Calculated properties

* InGaZnO4 in a low-density amorphous state at 4.75 g/cm³, In atom (neighbours O at 1.99, 2.03, 2.07 and 2.15 Å; nearest metal Ga at 2.90 Å; 4.58 Å from the defect) at an O vacancy (charge +1; the missing O was bonded to 1 In, 1 Ga and 1 Zn; nearest metals Zn at 1.9 Å, In at 2.1 Å, Ga at 2.1 Å, Ga at 3.1 Å and Zn at 3.7 Å): r2SCAN meta-GGA (remark: a learned potential made the glass; this form is never the stable one in HSE06) N_s↑ − N_s↓ in the atom's PAW sphere 0.001 electrons, p-electron spin moment of the atom within its PAW sphere 0.001 electrons, d-projected spin population within the atomic PAW sphere 0.001 electrons